First-principles data

Q: What does DFT (PBEsol) give for a neutral Ga monovacancy (V_Ga) (5-fold site) in La2Au4Ga3Sb in P-4m2 (30-atom cell, chemical potentials of the pure elements)?
A: The formation enthalpy is 1.4 eV.

Q: What does HSE06 hybrid DFT give for neutral Al on the P site (Al_P) (site 3 of 3) in Ga5AlP3Sb3 in Pmm2 (24-atom cell, chemical potentials of the pure elements) (remark: doubtful: it includes the strain energy of another functional's geometry)?
A: The formation enthalpy is 3.4 eV.

Q: What does r2SCAN meta-GGA give for a neutral Ga monovacancy (V_Ga) (site 2 of 2) in Mg3Ga2SnO8 in Cm (28-atom cell, chemical potentials of the pure elements)?
A: The formation enthalpy is 9.5 eV.

Q: What does r2SCAN+rVV10 give for a neutral Ge vacancy in Cu2MnGeS4 in Pmn21 (32-atom cell, from the pure elements)?
A: The formation enthalpy is 3.0 eV.

Task: estimate the r2SCAN meta-GGA result for a neutral O monovacancy (V_O) (4-fold site) in Ba2BiNbO6 in I4/m (40-atom cell, chemical potentials of the pure elements).
Answer: formation enthalpy 4.2 eV

Q: What does r2SCAN meta-GGA give for the neutral Cu interstitial (Cu_i) in KHO in P21/c (24-atom cell, chemical potentials of the pure elements)?
A: The formation enthalpy is 3.7 eV.

Task: estimate the DFT (PBEsol) result for a neutral Te monovacancy (V_Te) (site 6 of 9) in Zn10STe9 in P1 (40-atom cell, chemical potentials of the pure elements).
Answer: formation enthalpy 3.0 eV

Task: estimate the HSE06 hybrid DFT result for a neutral Al monovacancy (V_Al) (site 2 of 2) in ScZr12Al3 in P4/mmm (32-atom cell, chemical potentials of the pure elements) (remark: doubtful: it includes the strain energy of another functional's geometry).
Answer: formation enthalpy 4.0 eV

Task: estimate the DFT-LDA result for a neutral Al monovacancy (V_Al) (8-fold site) in Rh2NiAl3 in P4/mmm (24-atom cell, chemical potentials of the pure elements) (remark: doubtful: it includes the strain energy of another functional's geometry).
Answer: formation enthalpy 3.0 eV

Q: What does DFT (PBEsol) give for neutral N on the Si site (N_Si) in Ti2SiN in P63/mmc (32-atom cell, chemical potentials of the pure elements)?
A: The formation enthalpy is 1.4 eV.

Task: estimate the MACE-MPA-0 (machine-learned potential) result for neutral Al on the Ti site (Al_Ti) (next to 3 Al, 3 Cu and 6 Ti) in Ti2CuAl3 in P3m1 (24-atom cell, chemical potentials of the pure elements).
Answer: formation enthalpy -0.5 eV

Q: What does HSE06 hybrid DFT give for neutral La on the Ba site (La_Ba) in BaLaO in P4/nmm (24-atom cell, chemical potentials of the pure elements) (remark: doubtful: it includes the strain energy of another functional's geometry)?
A: The formation enthalpy is 0.8 eV.

Task: estimate the r2SCAN meta-GGA result for the neutral C self-interstitial (C_i) in VTaC2 in P3 (36-atom cell, chemical potentials of the pure elements).
Answer: formation enthalpy -0.3 eV

Task: estimate the PET-MAD-S 1.6+D3(BJ) (machine-learned potential) result for the neutral Lu self-interstitial (Lu_i) in YLuS3 in Cmcm (30-atom cell, chemical potentials of the pure elements).
Answer: formation enthalpy 1.9 eV

Q: What does HSE06 hybrid DFT give for neutral S on the Te site (S_Te) (site 3 of 3) in Cd5ZnS3Te3 in Cm (36-atom cell, chemical potentials of the pure elements) (remark: doubtful: it includes the strain energy of another functional's geometry)?
A: The formation enthalpy is -0.3 eV.

Task: estimate the r2SCAN meta-GGA result for neutral In on the Ga site (In_Ga) in In3GaP4 in Pmm2 (32-atom cell, chemical potentials of the pure elements).
Answer: formation enthalpy 0.2 eV

Task: estimate the HSE06 hybrid DFT result for neutral In on the Co site (In_Co) in Co4InSe8 in F-43m (26-atom cell, chemical potentials of the pure elements) (remark: doubtful: it includes the strain energy of another functional's geometry).
Answer: formation enthalpy 0.2 eV

Task: estimate the HSE06 hybrid DFT result for a neutral Se monovacancy (V_Se) (site 2 of 3) in wurtz-stannite AgCd2GaSe4 (32-atom cell, chemical potentials of the pure elements) (remark: doubtful: it includes the strain energy of another functional's geometry).
Answer: formation enthalpy 2.9 eV

Task: estimate the DFT-LDA result for a neutral Cd monovacancy (V_Cd) (site 3 of 3) in Cd3Zn4Te7 in R3m (42-atom cell, chemical potentials of the pure elements) (remark: doubtful: it includes the strain energy of another functional's geometry).
Answer: formation enthalpy 2.4 eV

Q: What does PET-MAD-S 1.6 (machine-learned potential) give for the neutral He interstitial (He_i) in Nb2AlSb3 in P-4m2 (24-atom cell, chemical potentials of the pure elements)?
A: The formation enthalpy is 2.8 eV.

Q: What does HSE06 hybrid DFT give for a neutral Bi monovacancy (V_Bi) (site 2 of 2) in Sc4AsBi3 in Cmmm (32-atom cell, chemical potentials of the pure elements) (remark: doubtful: it includes the strain energy of another functional's geometry)?
A: The formation enthalpy is 2.8 eV.

Q: What does HSE06 hybrid DFT give for a neutral Te monovacancy (V_Te) (next to 3 Zn) in a sheet of SnZnTe2 (36-atom cell, chemical potentials of the pure elements) (remark: doubtful: it includes the strain energy of another functional's geometry)?
A: The formation enthalpy is 2.6 eV.

Task: estimate the r2SCAN+SOC result for neutral Ca on the Sn site (Ca_Sn) in CaLaAuSn in F-43m (32-atom cell, chemical potentials of the pure elements) (remark: doubtful).
Answer: formation enthalpy 1.5 eV

Task: estimate the r2SCAN+D3(BJ)-ATM result for a neutral S monovacancy (V_S) (site 6 of 7) in NbW3S7Se in Cm (24-atom cell, chemical potentials of the pure elements).
Answer: formation enthalpy 3.1 eV

Q: What does SevenNet-l3i5 (machine-learned potential) give for a neutral Ga vacancy (site 1 of 6) in Ga6P3As2Sb in Pm (24-atom cell, from the pure elements)?
A: The formation enthalpy is 2.8 eV.

Q: What does r2SCAN meta-GGA give for neutral Ti on the Pd site (Ti_Pd) in TiPd4 in I4/m (in the palladium-rich limit, using a cell of 30 atoms)?
A: The formation enthalpy is 1.4 eV.

Task: estimate the MACE-MPA-0 (machine-learned potential) result for the neutral O interstitial (O_i) in ThP2S6 in P42/m (36-atom cell, chemical potentials of the pure elements) (remark: doubtful).
Answer: formation enthalpy -2.5 eV

Q: What does MACE-MPA-0 (machine-learned potential) give for a neutral Ni vacancy in RhNi in I41/amd (36-atom cell, Rh-rich)?
A: The formation enthalpy is 1.5 eV.

Task: estimate the rVV10 result for a neutral Li vacancy in Li2HOCl in P4mm (40-atom cell, from the pure elements).
Answer: formation enthalpy 4.7 eV

Q: What does SevenNet-l3i5+D3(BJ) (machine-learned potential) give for a neutral N monovacancy (V_N) (site 4 of 8) in Sc2InAl5N8 in Pm (32-atom cell, chemical potentials of the pure elements)?
A: The formation enthalpy is 5.8 eV.

Task: estimate the DFT (PBEsol) result for a neutral N monovacancy (V_N) (site 7 of 8) in In6GaAlN8 in Pm (32-atom cell, chemical potentials of the pure elements).
Answer: formation enthalpy 2.8 eV

Q: What does HSE06 hybrid DFT give for a neutral N monovacancy (V_N) (next to 1 Al and 5 Sc) in YSc4AlN6 in Pm (24-atom cell, chemical potentials of the pure elements) (remark: doubtful: it includes the strain energy of another functional's geometry)?
A: The formation enthalpy is 3.7 eV.